Computed values

1. V$_3$SSe$_2$Te$_3$, freestanding sheet, lattice parameters set to Pt$_3$SSe$_2$Te$_3$ values: rev-vdW-DF2 magnetization M 0.4 μB/atom